hexagonal Ru (elemental ruthenium) (P6₃/mmc, No. 194), Hf replacing Ru at the I2 fault, (0001) plane, / r2SCAN (remark: not checked against measurements) / segregation energy at the site closest to the fault plane (negative = bound) -0.577 eV
cubic GaAs (gallium monoarsenide) (F-43m, No. 216), substitutional Sc on the Ga sublattice at an anti-phase boundary on (110), after shear displacement parallel to the boundary plane, starting from the ideal structure, defect charge q = 0 / HSE06 on r2SCAN geometries (VASP) (remark: not checked against measurements; the reference site may not be converged) / segregation energy at the site closest to the fault plane (negative = bound) 0.769 eV / minimum segregation energy among sites near the fault, negative if attractive -0.100 eV
cubic NiAl (nickel monoaluminide) (Pm-3m, No. 221), substitutional Al on the Ni sublattice at an anti-phase boundary on (112), one half-crystal displaced by 1/2[11-1] relative to the other / PBEsol on r2SCAN geometries (remark: not checked against measurements) / segregation energy at the site closest to the fault plane (negative = bound) -1.055 eV
AlN (P63mc), Cd on Al's site at the I1 stacking fault on (0001), charge -1 / r2SCAN (remark: not checked against measurements) / dopant segregation energy at the site closest to the fault plane, taken from the side of the polar fault with the lower dopant energy, negative values meaning segregation is favored 0.097 eV / dopant segregation energy at the most favorable site near the fault, taken from the side of the polar fault with the lower dopant energy, negative values meaning segregation is favored -0.063 eV
cubic Ta (elemental tantalum) (Im-3m, No. 229), Ni_Ta at the (112) CTB, after a lateral shift from the ideal structure / r2SCAN (remark: not checked against measurements) / segregation energy at the site closest to the fault plane (negative = bound) 0.009 eV
cubic Cu (copper) (Fm-3m, No. 225), Fe_Cu at the (111) intrinsic stacking fault / PBEsol on r2SCAN geometries (remark: not checked against measurements) / segregation energy at the site closest to the fault plane (negative = bound) 0.046 eV / minimum segregation energy among sites near the fault, negative if attractive -0.004 eV
cubic Ir (iridium) (Fm-3m, No. 225), Sc_Ir at the (111) intrinsic stacking fault / PBEsol on r2SCAN geometries (remark: not checked against measurements) / segregation energy at the site closest to the fault plane (negative = bound) -0.369 eV
Sb in place of one Co atom 3.0 Å below the Co/Si-terminated CoSi(100) surface / r2SCAN+rVV10 on rescaled rev-vdW-DF2 geometries (remark: the same calculation in rev-vdW-DF2 missed its lab check on pure metals; the slab may have a lower magnetic state; run without spin, though it may be magnetic; metastable, as a structure with a displaced host atom lies over 1 eV lower; reference state: metastable, as a structure with a displaced host atom lies over 1 eV lower) / segregation energy E_seg with respect to the same type of site at a depth of 4.3 Å (negative if this site is favoured) -1.03 eV
Pt (Fm-3m), Sn on Pt's site at the top of the slip by 1/6[11-2] on (111) / PBEsol on r2SCAN geometries (remark: not checked against measurements) / segregation energy at the site closest to the fault plane (negative = bound) -0.153 eV
cubic SiC (carborundum) (F-43m, No. 216), vanadium at a substitutional silicon site at the extrinsic stacking fault on the (111) plane, charge state +1 / PBEsol on r2SCAN geometries (remark: not checked against measurements) / dopant segregation energy at the site closest to the fault plane, taken from the side of the polar fault with the lower dopant energy, negative values meaning segregation is favored 0.204 eV / dopant segregation energy at the most favorable site near the fault, taken from the side of the polar fault with the lower dopant energy, negative values meaning segregation is favored 0.078 eV
ZnO (P63mc), interstitial Na at the I2 stacking fault on (0001), charge +1 / PBEsol on r2SCAN geometries (remark: not checked against measurements) / minimum segregation energy over sites in the planar fault, for the side of the polar fault on which the defect has the lower energy, negative if bound to the fault 0.738 eV / dopant segregation energy at the most favorable site near the fault, taken from the side of the polar fault with the lower dopant energy, negative values meaning segregation is favored 0.011 eV
cubic Ge (germanium) (Fd-3m, No. 227), H in an interstitial site at the coherent twin boundary with (111) twin plane, charge state +1 / r2SCAN (VASP) (remark: not checked against measurements) / segregation energy for the most stable site in the planar fault, with negative values meaning binding -0.097 eV
cubic RuAl (ruthenium monoaluminide) (Pm-3m, No. 221), substitutional Pd on the Ru sublattice at an anti-phase boundary on (112), 1/2[11-1] shift, after a sideways translation away from the ideal geometry / r2SCAN (remark: not checked against measurements) / segregation energy at the site closest to the fault plane (negative = bound) 0.819 eV / minimum segregation energy among sites near the fault, negative if attractive 0.355 eV
cubic C (carbon) (Fd-3m, No. 227), Zr_C at the (111) CTB, charge state 0 / HSE06 on r2SCAN geometries (remark: not checked against measurements; a lower structure may be missing) / segregation energy at the site closest to the fault plane (negative = bound) -0.120 eV / minimum segregation energy among sites near the fault, negative if attractive -0.548 eV
cubic Mo (molybdenum) (Im-3m, No. 229), Ti_Mo at the (112) CTB / r2SCAN (remark: not checked against measurements) / segregation energy at the site closest to the fault plane (negative = bound) 0.097 eV
GaN (F-43m), interstitial Li at the intrinsic stacking fault on (111), charge +1 / PBEsol on r2SCAN geometries (remark: not checked against measurements) / minimum segregation energy over sites in the planar fault, for the side of the polar fault on which the defect has the lower energy, negative if bound to the fault 0.315 eV / dopant segregation energy at the most favorable site near the fault, taken from the side of the polar fault with the lower dopant energy, negative values meaning segregation is favored -0.001 eV
cubic BN (boron nitride) (F-43m, No. 216), Ti_B at the (111) intrinsic stacking fault, charge state +1 / r2SCAN (remark: not checked against measurements) / dopant segregation energy at the site closest to the fault plane, taken from the side of the polar fault with the lower dopant energy, negative values meaning segregation is favored -0.468 eV
cubic Si (elemental silicon) (Fd-3m, No. 227), Li_i at the (111) ESF, charge state +1 / HSE06 on r2SCAN geometries (VASP) (remark: not checked against measurements) / minimum segregation energy over sites in or beside the fault (negative for attraction) -0.122 eV
cubic TiN (titanium(III) nitride) (Fm-3m, No. 225), niobium on the titanium sublattice at the γus configuration for (110) slip by 1/2[1-10] / r2SCAN (remark: not checked against measurements) / segregation energy at the site closest to the fault plane (negative = bound) -0.142 eV
Mo in place of one Si atom 0.6 Å below the Ni-terminated δ-Ni2Si(100) surface, axes b < a < c / BEEF-vdW on rescaled rev-vdW-DF2 geometries (remark: the same calculation in rev-vdW-DF2 missed its lab check on pure metals; reference state: metastable, as a structure with a displaced host atom lies lower) / segregation energy E_seg with respect to the same type of site at a depth of 3.5 Å (negative if this site is favoured) -0.21 eV
cubic ZnTe (zinc telluride) (F-43m, No. 216), Mn_Zn at the (111) CTB, rotation-type twin, total supercell charge 0 / HSE06 on r2SCAN geometries (remark: not checked against measurements) / segregation energy at the site closest to the fault plane (negative = bound) -0.011 eV
cubic GaP (gallium monophosphide) (F-43m, No. 216), Cu interstitial at a (110) APB, after shear displacement parallel to the boundary plane, starting from the ideal structure, defect charge q = +1 / HSE06 on r2SCAN geometries (VASP) (remark: not checked against measurements) / segregation energy for the most stable site in the planar fault, with negative values meaning binding 0.037 eV / minimum segregation energy among sites near the fault, negative if attractive -0.023 eV
cubic Al (aluminium) (Fm-3m, No. 225), Pb_Al at the (111) CTB / PBEsol on rescaled r2SCAN geometries (VASP) (remark: not checked against measurements) / segregation energy at the site closest to the fault plane (negative = bound) -0.109 eV
W (Im-3m), Ni on W's site at the coherent twin boundary on (112) / RPBE on r2SCAN geometries (remark: not checked against measurements) / segregation energy at the site closest to the fault plane (negative = bound) -0.116 eV / minimum segregation energy among sites near the fault, negative if attractive -0.564 eV